First-principles data

[MS-PBEl] tetragonal yttrium dicarbide, Cl_C defect, 1 in 16: DOS within ~0.4 eV of EF = 0.242 states/eV per atom
[DFT-HSE06] Pd13Te3 (Fd-3m), S substituting for Te (site 2 of 2), 1 in 6: DOS within ~0.4 eV of EF = 0.442 states/eV per atom
[DFT-PBEsol] Ga5IrZr3 (P31m), neutral V_Ga defect (12-fold site), 27-atom cell: DOS within ~0.4 eV of EF = 0.418 states/eV per atom
[DFT-r2SCAN] Zr8C3N4 (C2/m), neutral N interstitial, 30-atom cell: DOS within ~0.4 eV of EF = 0.272 states/eV per atom
[DFT-PBEsol] PtV15 (Pm-3m): DOS within ~0.4 eV of EF = 1.327 states/eV per atom
[DFT-PBEsol] SnGe2 (I41/amd): DOS within ~0.4 eV of EF = 0.100 states/eV per atom
[DFT-HSE06] InCaGe (P63/mmc), Ti_Ca defect (next to 6 Ge), 1 in 12: DOS within ~0.4 eV of EF = 0.278 states/eV per atom
[BEEF-vdW] NiTi (I4/mmm): DOS within ~0.4 eV of EF = 1.232 states/eV per atom, spin polarization near the Fermi level = 0.23 %, largest atomic spin magnetic moment = 0.670 Bohr magnetons
[mBEEF] Pd20Te7 (R-3), N substituting for Te (12-fold site), 1 in 7: DOS within ~0.4 eV of EF = 0.515 states/eV per atom
[HSE06+D3(BJ)] TaHf2S4Te2 (Cm): DOS within ~0.4 eV of EF = 0.395 states/eV per atom
[DFT-r2SCAN] CrMg6S8 (Fm-3m), neutral V_S defect (6-fold site), 30-atom cell: DOS within ~0.4 eV of EF = 0.002 states/eV per atom, M_tot per cell = 6 Bohr magnetons, largest atomic spin magnetic moment = 2.892 Bohr magnetons
[DFT-PBEsol] MgSc2Co (P4/mmm), Zr substituting for Sc, 1 in 16: DOS within ~0.4 eV of EF = 0.807 states/eV per atom, spin polarization near the Fermi level = -0.85 %, M_tot per cell = 4.3 Bohr magnetons, largest atomic spin magnetic moment = 0.632 Bohr magnetons
[DFT-r2SCAN] Ge6Si5C (Cm): DOS within ~0.4 eV of EF = 0.068 states/eV per atom
[HISS] PtPdSb2 (P-3m1), Sn_Sb defect, 1 in 18: DOS within ~0.4 eV of EF = 0.350 states/eV per atom
[DFT-r2SCAN] GaCu2In (P4/mmm): DOS within ~0.4 eV of EF = 0.301 states/eV per atom
[DFT-r2SCAN] CuZrGe (Pnma): DOS within ~0.4 eV of EF = 0.406 states/eV per atom
[DFT-PBEsol] Ni6PtCu3Co4 (P1): DOS within ~0.4 eV of EF = 1.152 states/eV per atom, spin polarization near the Fermi level = -62.06 %, largest atomic spin magnetic moment = 1.728 Bohr magnetons, E_mix (ref. Co2Pt2Ni3 and Co2Cu2Ni3, both C2/m) = -0.477 meV per atom
[DFT-HSE06] Mg3GaSn4 (Pmmm), neutral Sn-on-Ga antisite, 32-atom cell: DOS within ~0.4 eV of EF = 0.402 states/eV per atom
[MS-B86bl] PdNiGe (P4/nmm), Cd substituting for Ge, 1 in 8: DOS within ~0.4 eV of EF = 0.273 states/eV per atom
[DFT (LDA)] Al5Mo (P6322), Zr_Mo defect, 1 in 8: DOS within ~0.4 eV of EF = 0.252 states/eV per atom
[DFT-r2SCAN] Ni4AgCa (I-4m2): DOS within ~0.4 eV of EF = 1.008 states/eV per atom, Hill shear modulus = 61.21 GPa, VRH-averaged elastic modulus E = 159.1 GPa, elastic stiffness coefficient c11 = 217.4 GPa, elastic stiffness coefficient c12 = 82.72 GPa, elastic stiffness coefficient c13 = 96.71 GPa
[DFT-PBEsol] Tl5Te3 (I4/mcm), neutral V_Tl defect (6-fold site), 32-atom cell: DOS within ~0.4 eV of EF = 0.442 states/eV per atom
[DFT-r2SCAN] Ti3SiGe2 (P63/mmc): DOS within ~0.4 eV of EF = 0.346 states/eV per atom
[DFT-PBEsol] In2IrSr2 (C2/m): DOS within ~0.4 eV of EF = 0.641 states/eV per atom